Computed values

| Crystal | Space group | Case | Theory | Remark | Result |
|---|---|---|---|---|---|
| Sc<sub>2</sub>GaSn<sub>3</sub> | I4<sub>1</sub>/amd, no. 141 | (001)-oriented surface, thickness t = 22.6 Å | r2SCAN+D3(BJ) | - | average DOS within approximately ±0.2 eV of the Fermi level 0.501 states/eV per atom |
| CaRuNiSi2 | I-4m2 | Zr substituting for Ca, 1 in 5 | r²SCAN | - | a 3.946 Å; cell parameter along the c axis 9.986 Å; mean distance between the dopant and its 16 nearest neighbours 3.101 Å; relative variation of the volume per atom -2.247 % |
| SnGe2Si5 | P1 | P substituting for Si (site 4 of 5), 1 in 30 | HSE06 | - | theoretical largest eigenvalue gap in the neighborhood of the Fermi level 0.661 eV; theoretical HOMO-LUMO energy gap ΔE<sub>HL</sub> 0.000 eV |
| HfV<sub>2</sub>MoO<sub>10</sub> | Pmn2<sub>1</sub>, no. 31 | point defect Sn<sub>V</sub> (site 2 of 2), 1 out of 4 | PBEsol+U | - | total magnetic moment per cell 1 μ_B; largest atomic spin magnetic moment 0.550 μ_B |
| U<sub>2</sub>AsN<sub>2</sub> | P-3m1, no. 164 | (11-20)-oriented surface, thickness t = 7.6 Å | PBEsol | - | magnetization M 0.53 μ_B/atom |
| MgCuInTe<sub>3</sub> | Cm, no. 8 | - | HSE06 | - | theoretical energy band gap 1.42 eV |
| SrRu<sub>2</sub>IrGa<sub>4</sub> | R-3m, no. 166 | - | optB88-vdW | - | average DOS within approximately ±0.4 eV of the Fermi level 0.538 states/eV per atom |
| Ta<sub>2</sub>Nb<sub>4</sub>As<sub>3</sub>P<sub>3</sub> | Cm, no. 8 | point defect P<sub>As</sub><sup>0</sup> (next to 2 Nb and 4 Ta), calculated in a cell of 36 atoms | r²SCAN | - | average displacement of first-nearest-neighbor atoms away from the defect site -0.046 Å; maximum change in position of a host atom 0.048 Å |
| Na<sub>2</sub>Te<sub>3</sub>Mo<sub>3</sub>O<sub>16</sub> | C2, no. 5 | point defect Vac<sub>O</sub><sup>0</sup> (site 6 of 8), 24-atom supercell, referenced to the pure elements | PBEsol | doubtful: the run may have ended in a false, metastable or unconverged electronic or spin state | formation energy 3.17 eV |
| Ce<sub>2</sub>Co<sub>3</sub>IrB<sub>4</sub>C<sub>2</sub> | C222, no. 21 | - | PBEsol | - | average DOS within approximately ±0.4 eV of the Fermi level 0.912 states/eV per atom; CeIr<sub>2</sub>B<sub>2</sub>C–CeCo<sub>2</sub>B<sub>2</sub>C mixing energy (I4/mmm endmembers as reference) -3.094 meV per atom |
| CaTlI<sub>3</sub> | - | sheet | LDA | - | CBM depth below vacuum 2.81 eV |
| NaCN<sub>4</sub>H<sub>3</sub>O | Pmma, no. 51 | sheet, 1 monolayer | LDA | - | theoretical lowest direct band-gap energy E<sub>dir</sub> 4.788 eV |
| Ir3Rh3Al2 | Pmmm | - | PBEsol | - | average DOS within approximately ±0.4 eV of the Fermi level 0.919 states/eV per atom |
| Ta<sub>3</sub>PbS<sub>6</sub> | P6<sub>3</sub>/mcm, no. 193 | point defect Sb<sub>Ta</sub> (site 1 of 2), 1 out of 12 | r²SCAN | - | average DOS within approximately ±0.4 eV of the Fermi level 0.297 states/eV per atom |
| IrBiTe | P213 | (001) surface, 6.5 Å film | HSE12 | - | CBM depth below vacuum 4.16 eV |
| full-Heusler Co<sub>2</sub>FeSi | - | point defect Sb<sub>Co</sub>, 1 out of 16 | PBEsol+DMFT | - | largest long-lived d-shell local moment in the paramagnetic state 2.500 μ_B; maximum instantaneous local moment of a d shell 2.709 μ_B |
| Ti<sub>2</sub>SnN | R3m, no. 160 | (11-20)-oriented surface, thickness t = 9.2 Å | PBEsol | - | electron work function 3.69 eV |
| CaCoCuGe<sub>2</sub> | I-4m2, no. 119 | point defect Ge<sub>Cu</sub><sup>0</sup>, calculated in a cell of 25 atoms | PBEsol | doubtful | total magnetic moment per cell 1.3 μ_B |
| TaSi<sub>2</sub>C<sub>3</sub> | Cmc2<sub>1</sub>, no. 36 | (110)-oriented surface, thickness t = 9.8 Å | HSE06 | - | theoretical energy band gap 0.00 eV |
| ordered Cd<sub>0.5</sub>Zn<sub>0.5</sub>O | R3m, no. 160 | point defect Zn<sub>Cd</sub><sup>0</sup> (site 2 of 2), calculated in a cell of 32 atoms | CAM-B3LYP | - | theoretical largest eigenvalue gap in the neighborhood of the Fermi level 4.335 eV; theoretical HOMO-LUMO energy gap ΔE<sub>HL</sub> 4.335 eV |
| Hf<sub>2</sub>ZrPd<sub>9</sub> | P4/mmm, no. 123 | point defect Zr<sub>Hf</sub><sup>0</sup>, 24-atom supercell, referenced to the pure elements | r2SCAN+SOC | doubtful: it includes the strain energy of another functional's geometry | formation energy 0.19 eV |
| Ga<sub>2</sub>AlAs<sub>2</sub>Sb | Pm, no. 6 | - | r²SCAN | - | a 7.137 Å; lattice parameter b 4.123 Å; cell parameter along the c axis 10.09 Å |
| Hf<sub>2</sub>SnS<sub>6</sub> | P-31m, no. 162 | sheet, 1 monolayer | LDA | - | VBM depth below vacuum 6.76 eV |
| MgIrZn<sub>2</sub> | I-4m2, no. 119 | (100)-oriented surface, thickness t = 7.5 Å | TM | doubtful | average DOS within approximately ±0.2 eV of the Fermi level 0.560 states/eV per atom |